First-principles data

Task: estimate the DFT (r2SCAN) result for B3N2P (I-4m2).
Answer: average volume per atom 8 Å^3/atom